First-principles data

C28H14O6 (space group #14) (at 2 GPa) was studied in HSE06+D3(BJ), where its computed direct band gap equals 1.054 eV and its direction-averaged hole mass m_h (harmonic mean) equals 2.063 m₀.
Within r²SCAN+D3(BJ), Te3Se4 (space group #12) is found to have a ΔH_f of 0.1 eV per atom.